Calculated properties

formula  system  theory  mean C–C distance (defect C to 3 neighbours) [Å]  net spin magnetic moment [μ_B]
4H-SiC  C-Al pair (C<sub>Si</sub>–Al<sub>Si</sub>), polytype 4H, defect charge -1, local symmetry C1  r2SCAN  1.664  0